First-principles data

Crystal & Symmetry & System & Theory & Remark & Result \\
\hline
wurtzite ZnO & P63mc & Ag on Zn's site next to F on O's site, charge 0, atom: Ag with 3 O at 2.23 Å and 1 F at 2.55 Å, part of the defect & r²SCAN ΔSCF & such values missed their lab check, which had only other elements & Ag 3d binding energy minus that of silver substituting for zinc in charge state -1 0.82 eV; initial-state Ag 3d binding-energy shift with respect to the Ag_Zn defect with charge -1 0.80 eV; Ag 3d XPS shift due to final-state effects (referenced to silver substituting for zinc in the -1 charge state) 0.02 eV \\
4H-SiC & No. 186 & Ag in an interstitial position, 4H polytype, charge +1, atom: Ag with 6 C at 2.11 to 2.52 Å and 6 Si at 2.26 to 2.45 Å, part of the defect & PBEsol ΔSCF on r²SCAN geometries & such values missed their lab check, which had only other elements & Ag 3d binding energy minus that of silver substituting for silicon in charge state -3 3.94 eV \\